BaFeC (P4/nmm) by r²SCAN+rVV10 => avg. Im ε_inter for λ from 800 to 2500 nm 20
PrOsH5 (Cmcm) by HSE06 (remark: 4f levels left out) => calculated minimum vertical gap between the valence and conduction bands 2.54 eV, calculated E_g (with SOC) 2.39 eV, calculated smallest same-k valence-to-conduction gap with SOC 2.46 eV
BaPd (Cmcm) by r2SCAN => barium 5d density of states at the Fermi energy per eV per barium atom 0.13, palladium 4d density of states at the Fermi energy per eV per palladium atom 0.050
YNiGe2 (Cmcm) by r2SCAN => occupation n_4p per Ge atom 2.9, Ge 4p-band center vs. E_F (occupied states) -3.68 eV